Calculated properties

| crystal | space group | theory | product of resistivity and electron mean free path, averaged over directions [10⁻¹⁶ Ω m²] | ab-plane ρ × λ [10⁻¹⁶ Ω m²] | c-axis resistivity–mean free path product [10⁻¹⁶ Ω m²] | νH | isotropic aggregate VP [km s⁻¹] | transverse elastic wave velocity in the polycrystal [km s⁻¹] |
|---|---|---|---|---|---|---|---|---|
| CuIrV₂ | P4/mmm, #123 | DFT-PBEsol | 5.727 | 4.591 | 11.34 | 0.330 | 5.463 | 2.755 |
| AgMoZr₂ | P4/mmm, #123 | DFT-PBEsol | 10.33 | 10.71 | 9.627 | 0.380 | 4.584 | 2.015 |
| HfZrAu2 | P4mm | DFT-PBEsol | 13.45 | 12.09 | 17.37 | 0.307 | 4.073 | 2.150 |
| ordered Ta₀.₅Nb₀.₅W₀.₅Mo₀.₅ | P4mm, #99 | DFT-PBEsol | 7.046 | 6.913 | 7.330 | 0.344 | 5.085 | 2.476 |
| SrAuAg | P-6m2 | DFT-PBEsol | 17.47 | 14.83 | 27.16 | 0.341 | 2.974 | 1.462 |
| AlAuHf | P6̄m2, #187 | DFT-PBEsol | 13.40 | 16.10 | 10.04 | 0.287 | 4.387 | 2.398 |
| TiMoN | P4/mmm | DFT-PBEsol | 5.990 | 5.415 | 7.606 | 0.334 | 7.460 | 3.727 |
| Cu₂IrTa | I4/mmm, #139 | DFT-PBEsol | 10.10 | 7.517 | 32.37 | 0.343 | 4.786 | 2.339 |
| IrMo₂Rh | P4/mmm, #123 | DFT-PBEsol | 7.345 | 6.996 | 8.159 | 0.259 | 6.338 | 3.617 |
| Cu₂GaZr | P4/mmm, #123 | DFT-PBEsol | 8.608 | 12.45 | 5.325 | 0.341 | 4.924 | 2.417 |
| Cu₂V | P6/mmm, #191 | DFT-PBEsol | 16.20 | 33.64 | 7.954 | 0.296 | 6.067 | 3.265 |
| Au2CuIn | I4/mmm | DFT-PBEsol | 8.235 | 8.415 | 7.897 | 0.433 | 3.385 | 1.161 |